* monoclinic Mg₂Al₂ZnS₆ (C2/m): SCAN (remark: doubtful) electron effective mass 0.41 m_e
* monoclinic SrGe₂Br₆ (C2/m): DFT-HSE06 electron effective mass 0.60 m_e
* monoclinic KAuCdS₂ (P2/c), under uniaxial strain of +1% in the [100] direction: vdW-DF electron effective mass 0.45 m_e
* tetragonal C₅H₅NO (P4₁2₁2), at a pressure of 2 GPa: r²SCAN+D3(BJ) (remark: doubtful) electron effective mass 2.67 m_e
* hexagonal WTe₂ (P6̄m2), biaxial ε∥ = -1.5%, (0001) plane: rev-vdW-DF2 electron effective mass 0.42 m_e
* rhombohedral Zn₂Ga₃AlO₈ (R3̄m): mBJ electron effective mass 0.36 m_e
* triclinic SnC₂N₂O₂ (P1̄): rev-vdW-DF2 electron effective mass 1.98 m_e
* triclinic C₂BrNO (P1̄), at the lattice parameters of C₂ClNO: HSE06+D3 electron effective mass 2.40 m_e
* orthorhombic Ba₂In₂O₅ (Ima2), biaxial ε∥ = -0.5%, (001) plane: DFT-PBEsol electron effective mass 0.25 m_e
* triclinic CH₃N₃O₂Se (P1̄), at the lattice parameters of CH₃N₃O₂S: TM electron effective mass 3.51 m_e
* GeSb₂Te₄, two-dimensional structure, uniaxial Δa/a0 = +2%, with a the shortest lattice vector: DFT-PBEsol (remark: doubtful: the gap is so narrow that the bands may be inverted) electron effective mass 0.10 m_e
* W4Se5Te3 (Cm), +3.6% uniaxial strain along [010]: r²SCAN+D3(BJ) electron effective mass 0.48 m_e
* orthorhombic AgNaMnTe₂ (F222): DFT-r2SCAN (remark: doubtful) electron effective mass 0.66 m_e
* tetragonal AsH₄Br (P4/nmm): GLLB-SC electron effective mass 0.81 m_e
* tetragonal CaAl₂Te₄ (I422), biaxial ε∥ = +1%, (110) plane: LMBJ electron effective mass 0.33 m_e
* tetragonal Be₂HgZn₂Te₅ (I4̄m2): DFT-r2SCAN electron effective mass 0.15 m_e
* rhombohedral Sr₂TiPbO₆ (R3), at the lattice parameters of Sr₂ZrPbO₆: HLE17 electron effective mass 0.53 m_e
* monoclinic C₃ClN (P2₁/m), at a pressure of 3 GPa: r²SCAN+D3(BJ) electron effective mass 0.90 m_e
* KFeAlH6 (P312), on the lattice of KOsAlH6: HSEsol electron effective mass 1.44 m_e
* wolframite-type GaTaO₄ (P2/c), biaxial ε∥ = +2%, (001) plane: DFT-PBEsol electron effective mass 0.90 m_e
* monoclinic Mg₂SnO₄ (C2/m), under uniaxial strain of +1.5% in the [100] direction: DFT-r2SCAN electron effective mass 0.32 m_e
* Cd2Sn2SiO8 (C2/m), at 2.5 GPa: DFT-PBEsol electron effective mass 0.22 m_e
* rhombohedral BaIn₂O₄ (R3̄m), strained +5.4% in shear between [11̄00] and [112̄0]: r²SCAN+D3(BJ) electron effective mass 0.41 m_e
* cubic Zr₄Rh₄SbAs₃ (P4̄3m), under uniaxial strain of -2.25% in the [001] direction: DFT-HSE06 (remark: doubtful) electron effective mass 0.32 m_e